Calculated properties

When trigonal Sn₂TiSe₃Te₃ in P3m1, trigonal is calculated with HSE06 hybrid DFT, the calculated band gap is 0.00 eV.